DFT results

ScOBr (P213), (110) surface
functional: r²SCAN+D4
E_surf: 0.47 J/m2

Cs3AgI2 (Cmcm), (010) surface
functional: r2SCAN meta-GGA
E_surf: 0.07 J/m2

molybdenum trifluoride (MoF3) (Pm-3m), (100)-oriented surface
functional: r²SCAN+U
remark: may be polar
E_surf: 1.19 J/m2

LaRh2Ga2 (P4/nmm), (101) surface
functional: r2SCAN meta-GGA
E_surf: 1.42 J/m2

Mn3Pd4In (Pmma), (410)-oriented surface
functional: r2SCAN meta-GGA
E_surf: 1.34 J/m2

Co6RhPt (P4/mmm), (001)-oriented surface
functional: r2SCAN meta-GGA
E_surf: 2.22 J/m2

Ba10Mo10O29 (P4/m), (110)-oriented surface
functional: r2SCAN meta-GGA
E_surf: 1.31 J/m2

CuZnGaS3 (I212121), (015)-oriented surface
functional: r2SCAN meta-GGA
remark: may be polar
E_surf: 0.64 J/m2

PtThO (P4/nmm), (113)-oriented surface
functional: r2SCAN meta-GGA
E_surf: 1.30 J/m2

FeRhSb (F-43m), (211)-oriented surface
functional: r2SCAN meta-GGA
E_surf: 1.27 J/m2

CeFe2BeB5 (Imm2), (011)-oriented surface
functional: r2SCAN meta-GGA
E_surf: 2.21 J/m2

MnAl2 (C2/c), (13-1)-oriented surface
functional: r2SCAN meta-GGA
E_surf: 1.19 J/m2

calcium ferrite-type magnesium aluminate (Pnma), (001)-oriented surface
functional: r2SCAN meta-GGA
E_surf: 1.18 J/m2
measured: MgAl2O4 (spinel, Fd-3m): mean surface energy 1.8 J/m² (surface enthalpy, average over faces, derived indirectly, oxide melt solution calorimetry)

Ce6Fe2Ga (C2/m), (310) surface
functional: r2SCAN meta-GGA
remark: perhaps lowered by a distortion
E_surf: 0.97 J/m2

monoclinic thallium gallium diselenide, (111)-oriented surface
functional: r2SCAN meta-GGA
remark: perhaps lowered by a distortion
E_surf: 0.23 J/m2

RbEuS2 (R-3m), (01-18)-oriented surface
functional: r2SCAN meta-GGA
E_surf: 0.52 J/m2

Nb4Mn6NiBe (P-3m1), (10-11)-oriented surface, no spin
functional: DFT (PBEsol)
E_surf: 3.38 J/m2

Co2Pd14S7 (Fmm2), (110)-oriented surface
functional: r2SCAN meta-GGA
E_surf: 1.15 J/m2

manganese ditelluride (MnTe2) (Fd-3m), (211)-oriented surface
functional: r2SCAN meta-GGA
E_surf: 0.38 J/m2

BaGeIrO6 (P-31c), (11-20)-oriented surface
functional: r2SCAN meta-GGA
E_surf: 0.72 J/m2

Sr2MgHgSn2 (P3m1), (0001) surface
functional: r²SCAN+rVV10
E_surf: 0.79 J/m2

UTi (P6/mmm), (10-12) surface
functional: r2SCAN meta-GGA
E_surf: 2.03 J/m2

Li3WO4(OH) (P-1), (11-1)-oriented surface
functional: r2SCAN meta-GGA
E_surf: 0.45 J/m2

V3FeCo4 (Im-3m), (321)-oriented surface
functional: r²SCAN+rVV10
E_surf: 3.21 J/m2

Co2FeAl (P4/mmm), (001)-oriented surface
functional: r2SCAN meta-GGA
E_surf: 2.63 J/m2

LaHg2 (P63/mmc), (20-21)-oriented surface
functional: r2SCAN meta-GGA
E_surf: 0.79 J/m2

AgCo3Ru4O12 (Im-3), (110)-oriented surface
functional: r2SCAN meta-GGA
E_surf: 1.47 J/m2

CoBe2Si (Fm-3m), (111)-oriented surface, no spin
functional: r2SCAN meta-GGA
remark: perhaps lowered by a distortion
E_surf: 0.79 J/m2

YMn2AlGe (I4mm), (103)-oriented surface
functional: r2SCAN meta-GGA
E_surf: 1.25 J/m2

Cs10CrAs14O4I2 (P1), (1-11)-oriented surface, no spin
functional: r²SCAN+rVV10
remark: perhaps lowered by a distortion
E_surf: 0.19 J/m2

Sc3PtZn2 (P-3m1), (21-32)-oriented surface
functional: r2SCAN meta-GGA
E_surf: 1.50 J/m2

MoB2O6 (P1), (10-1)-oriented surface
functional: r2SCAN meta-GGA
remark: may be polar
E_surf: 0.58 J/m2